{"compound": "trigonal Bi2 O6 Pb1", "space_group": "P-31m, no. 162", "method": "SCAN", "ΔE_f [eV per atom]": -0.91}
{"compound": "hexagonal Al1 Pt1 U1", "space_group": "P-62m, no. 189", "method": "LDA", "remark": "doubtful: it includes the strain energy of another functional's geometry", "ΔE_f [eV per atom]": -0.54}